First-principles data

We ran HSE06 hybrid DFT on an O vacancy holding one H (charge 0; as H on metal; the missing O was bonded to 1 In, 2 Ga and 1 Zn; nearest metals Ga at 1.8 Å, Zn at 2.1 Å, In at 2.3 Å, Ga at 2.5 Å and Ga at 3.5 Å) in amorphous In-Ga-Zn oxide (In:Ga:Zn = 1:4:1) (remark: not checked against measurements; a learned potential made the glass; it may ionize in a larger cell) and found that its energy relative to the mean of the two neighbouring charge states (positive if this form is never stable) is 1.25 eV. We ran rev-vdW-DF2//r2SCAN+rVV10 on the reaction Hf(OtBu)4 → C16H35HfO4* + H* (by C-H scission; Hf(OtBu)4 = tetrakis(tert-butoxo)hafnium) at a full inhibitor layer of 3-hexyne (bound by hexyne → C6H9* + ½ H2; 3.4 per nm²), less one molecule per cell, on clean tungsten (110) surface (slab cell with a surface area of 1.48 nm²) (remark: not checked against measurements) and found that its reaction energy (from the separated reactants to the adsorbed products) is -0.76 eV. When the aqueous cleavage of the Si-O bond of SiF3-OSiF3 (a cluster model of SiO2) by OH⁻ (3 further explicit waters, etchant at 1 mol/L, associative path) is calculated with ωB97M-V/C-PCM//B3LYP-D4 (remark: this method missed its lab check; no saddle was found, so a constrained structure stands in for it; in ωB97M-V/SMD it lies below a neighboring minimum, so is no barrier from that side), the Gibbs energy of the first transition state relative to the separated reactants (Si-O forms, 25 °C) is 39.8 kJ/mol. When a C atom (bonded to 3 H and N; one of 2 alike) of intact adsorbed SiMe3(NMe2) on (2×2)-O/Ru(0001) (0.25 ML, hcp hollow) (surface coverage 0.99 nm⁻²) is calculated with RPBE ΔSCF on r2SCAN+rVV10 geometries (remark: not checked against measurements), the core-level C 1s binding-energy shift (relative to C bonded to 3 H and N in gaseous SiMe3(NMe2), after adding the adsorbate-free surface's work function) is -0.84 eV. We ran PBEsol on HSE06 geometries on a vacant Al site in AlN (charge -1, spin 1, about Cs symmetry, nucleus: Al with 4 N at 1.87 to 1.90 Å, 1.87 Å from the atom with the most spin) and found that its quadrupole coupling eQVzz/h of ²⁷Al is 3.93 MHz and its net spin on the atom (in its Voronoi cell) is 0.002 electrons. When atomic Br adsorbed on Mo(321) is calculated with r2SCAN+rVV10//rev-vdW-DF2 (remark: the same calculation in rev-vdW-DF2 missed its lab check on binding energies), the harmonic free energy of adsorption at 10 Pa (200 °C) is -3.47 eV, the harmonic free energy of adsorption at 10 Pa (300 °C) is -3.27 eV and the harmonic free energy of adsorption at 10 Pa (400 °C) is -3.06 eV. We ran r2SCAN molecular dynamics on a knocked-on germanium atom in Ge in #227 (individual trajectory, 144-atom cell, T = 0 K, struck atom bound to 4 Ge atoms and given 17.2 eV of kinetic energy, directed about 3° from [100] and 52° from the direction of a bonding partner, Ge atom 1.5 Å forward along the recoil axis at a lateral offset of 1.9 Å) and found that its potential energy over the perfect crystal's (at 59.53 fs) is 8.94 eV, its potential energy over the perfect crystal's (at 89.51 fs) is 11.04 eV, its potential energy over the perfect crystal's (at 133.52 fs) is 12.70 eV, its potential energy over the perfect crystal's (at 201.02 fs) is 13.62 eV, its potential energy over the perfect crystal's (at 297.63 fs) is 11.22 eV and its potential energy over the perfect crystal's (at 446.23 fs) is 10.01 eV. When the gas-phase protolysis Ni(CH2CHCH2)Cp + HI → Ni(CH2CHCH2)I + CpH is calculated with PW6B95-D3(BJ)//ωB97X-D3(BJ) (remark: the same calculation in ωB97M-V missed its lab check on transition metals' reaction enthalpies), the reaction enthalpy at 298 K is 25.8 kJ/mol. When the silicon vacancy at the palladium-terminated (10-11) face of Pd2Si in the Fe2P structure (bulk-terminated, minimum-surface-energy termination) is calculated with RPBE (remark: the same calculation in r2SCAN missed its lab check on pure metals' adatoms; a lower path may exist; a lower form of the defect may exist; the crystal distorts easily, so it may depend on the cell), the migration barrier (along [010]) is 1.35 eV, the activation energy of diffusion, formation plus migration (along [010], stoichiometric crystal at 300 °C) is 1.70 eV, the migration barrier (across [010]) is 1.43 eV and the activation energy of diffusion, formation plus migration (across [010], stoichiometric crystal at 300 °C) is 1.78 eV. We ran HSE06 hybrid DFT on an As dangling bond (backed by one As, one Ga and one In) with added F near the interface of Al2O3 on As-terminated In0.5Ga0.5As(001) (bottom As-terminated (001) In0.5Ga0.5As/Al2O3 interface #2, site 1.3 Å into In0.5Ga0.5As) (remark: one site in one model; a lower structure may be missing; the passivant doesn't stay bonded at the defect; the defect moves or rebonds away from this site; this method missed its lab check) and found that its transition level above valence band of In0.5Ga0.5As (-1/-2) is 0.27 eV. We ran HSE06-D3(BJ)//r2SCAN+rVV10 on the reaction O-H* + HfCl4 → O-HfCl3* + HCl (first ligand exchange) on amorphous Ta2O5 with 4.7 OH per nm² (1.27 nm² cell) (remark: one patch of a glass that a learned potential made) and found that its calculated gap of the thin slab with its surface states (before the step) is 4.80 eV, its highest occupied level of the slab (before the step, relative to vacuum) is -7.42 eV, its lowest unoccupied level of the slab (before the step, relative to vacuum) is -2.62 eV and its calculated gap of the thin slab with its surface states (at the transition state) is 4.20 eV. When N_O in a-InGaZnO4 (cooling rate 3 K/ps) (fourfold-coordinated O site, originally 1.85 Å from Ga, 1.96 Å from Zn, 2.16 and 2.38 Å from two In) is calculated with HISS (remark: a learned potential made the glass; not checked against measurements, and a related check on crystals missed; one site in one model), the transition level below conduction band (+1/-1) is 1.70 eV and the transition level above valence band (+1/-1) is 1.80 eV.